Computed values

LaTiO2N (lanthanum titanium oxynitride) in P1; r²SCAN shifted to the HSE06 gap; refractive index (589 nm, nearly ⊥ ab plane): 2.86; index of refraction at 25° to the a-axis for a wavelength of 589 nm: 3.13; RI at 589 nm (vibration direction 26° from b): 3.24
CrMn3O6 in R-3; r²SCAN+U shifted to the HSE06 gap; refractive index perpendicular to the c axis at 589 nm: 2.84; refractive index n in the crystallographic c direction at λ = 589 nm: 3.12
Cr3KO5 in C2/m; r²SCAN+U shifted to the HSE06 gap; index of refraction at 14° to the a-axis for a wavelength of 589 nm: 2.06; index of refraction at 589 nm for light polarized 20° from the c-axis: 2.10; refractive index at 589 nm for light polarized along b: 2.15
C10H9NO3S in P-1; r²SCAN+rVV10 shifted to the HSE06 gap; index of refraction at 32° to the a-axis for a wavelength of 589 nm: 1.58; refractive index (589 nm, nearly ⊥ ab plane): 1.86; RI at 589 nm (vibration direction 9° from b): 1.93
LuRbPo2 in R-3m; r²SCAN+rVV10 shifted to the HSE06 gap; refractive index perpendicular to the c axis at 589 nm: 3.35; refractive index n in the crystallographic c direction at λ = 589 nm: 2.87
Tc2Br3F3 in P2/c; r²SCAN+rVV10 shifted to the HSE06 gap; n(589 nm) nearly ⊥ bc: 2.25; refractive index at 589 nm for light polarized along b: 2.48; index of refraction at 589 nm for light polarized 3° from the c-axis: 2.62
WAl2NaO6 in C2/c; r²SCAN+U shifted to the HSE06 gap; refractive index at 589 nm for light polarized along b: 1.89; index of refraction at 19° to the a-axis for a wavelength of 589 nm: 1.90; index of refraction at 589 nm for light polarized 29° from the c-axis: 2.10
VUSr2O6 in P2_1/c; r²SCAN+U shifted to the HSE06 gap; index of refraction at 59° to the a-axis for a wavelength of 589 nm: 2.10; refractive index at 589 nm for light polarized along b: 2.11; index of refraction at 589 nm for light polarized 24° from the c-axis: 2.11
SrY2Te4 in Cmcm; r²SCAN+rVV10 shifted to the HSE06 gap; n_a(589 nm): 3.15; refractive index at 589 nm for light polarized along b: 3.08; refractive index n in the crystallographic c direction at λ = 589 nm: 3.10
AlYSe3 in Pm; r²SCAN+rVV10 shifted to the HSE06 gap; index of refraction at 25° to the a-axis for a wavelength of 589 nm: 2.49; index of refraction at 589 nm for light polarized 29° from the c-axis: 2.63; refractive index at 589 nm for light polarized along b: 2.70
SrPtBr4 in I-4m2; r²SCAN+rVV10 shifted to the HSE06 gap; refractive index perpendicular to the c axis at 589 nm: 2.11; refractive index n in the crystallographic c direction at λ = 589 nm: 1.80
Ba2SiTe2Se2 in P2_1/m; r²SCAN+rVV10 shifted to the HSE06 gap; refractive index at 589 nm for light polarized along b: 2.57; n(589 nm) nearly ⊥ bc: 2.60; index of refraction at 589 nm for light polarized 3° from the c-axis: 2.76
Cm2ReO5 in I4/m; r²SCAN shifted to the HSE06 gap; refractive index perpendicular to the c axis at 589 nm: 2.67; refractive index n in the crystallographic c direction at λ = 589 nm: 2.74
TiO2 (titania) in C2/m; r²SCAN shifted to the HSE06 gap; refractive index along c* at a wavelength of 589 nm: 2.31; n_a(589 nm): 2.44; refractive index at 589 nm for light polarized along b: 2.58 [experiment: TiO2 (tetragonal): refractive index = 2.584 (single crystal, at 633 nm, in the basal plane)]
CdTeAt in C2/m; r²SCAN shifted to the HSE06 gap + SOC; refractive index at 589 nm for light polarized along b: 2.71; index of refraction at 589 nm for light polarized 30° from the c-axis: 2.86; index of refraction at 37° to the a-axis for a wavelength of 589 nm: 4.60
Nb3Sr2LiO10 in C2; r²SCAN shifted to the HSE06 gap; refractive index at 589 nm for light polarized along b: 2.11; n_a(589 nm): 2.11; refractive index along c* at a wavelength of 589 nm: 2.15